crystal	symmetry	theory	m(Sn) [μ_B]	m(Br) [μ_B]
KPbSnBr$_{6}$	P$\bar{3}$1c, #163	r2SCAN+rVV10	0.25	0.09